Computed values

cubic perovskite BaMoO3 [Pm-3m] / TPSS / calculated E_gap 0.0 eV
Ga3SbS4 [I4/mmm, tetragonal], -4.5% biaxial strain parallel to (001) / r2SCAN / calculated E_gap 0.0 eV
MgSiBi2 [P3m1, trigonal] / PBE / calculated E_gap 0.0 eV
indium gallium phosphide In2GaP3 [I-4m2, tetragonal] / PBEsol / calculated E_gap 0.5 eV
ZnIn2GeO6 [I4/m] / PBE / calculated E_gap 0.3 eV
SnSiO4 [Cmmm, orthorhombic], sheared by +6.75% between the [001] and [010] axes / GW (G0W0@PBE) / calculated E_gap 4.3 eV
tin zirconium lead oxide Sn2ZrPbO6 [P4/mmm, tetragonal] / r2SCAN+rVV10 / calculated E_gap 1.7 eV
Ag3Zn3Sn2 intermetallic [Pm, monoclinic], +1% biaxial strain parallel to (010) / r2SCAN+rVV10 / calculated E_gap 0.0 eV